Hf$_{2}$Si$_{4}$TaTi [Pmmm, No. 47]
functional: WC
average DOS within approximately ±0.2 eV of the Fermi level: 0.525 states/eV per atom

PSTe$_{2}$Y$_{2}$ [P$\bar{3}$m1, No. 164], under 4 GPa
functional: PBE
average DOS within approximately ±0.2 eV of the Fermi level: 0.829 states/eV per atom

CSnZr$_{2}$ MAX phase, (0001)-plane biaxial strain: +0.75%
functional: RPBE
average DOS within approximately ±0.2 eV of the Fermi level: 0.389 states/eV per atom

Al$_{2}$Mo$_{3}$Nb$_{3}$ [Pmm2, No. 25]
functional: PBE
average DOS within approximately ±0.2 eV of the Fermi level: 0.949 states/eV per atom

CGeSi$_{2}$ [Pmn2$_{1}$, No. 31], applied [001]–[010] shear of +1.2%
functional: PBE+D3(BJ)
average DOS within approximately ±0.2 eV of the Fermi level: 0.128 states/eV per atom

CoMnNi$_{2}$ [C2/m, No. 12]
functional: LAK
average DOS within approximately ±0.2 eV of the Fermi level: 0.643 states/eV per atom
mean carrier speed at the Fermi energy: 3.783 10⁵ m/s
spin polarization near E$_{F}$: -55.85 %
maximum local spin moment: 3.279 μ_B

HfZr2Ti2N5 [R-3m]
functional: r2SCAN
average DOS within approximately ±0.2 eV of the Fermi level: 0.364 states/eV per atom

NbS$_{2}$, two-dimensional crystal, with the lattice vectors of HfS$_{2}$
functional: PBE
average DOS within approximately ±0.2 eV of the Fermi level: 0.923 states/eV per atom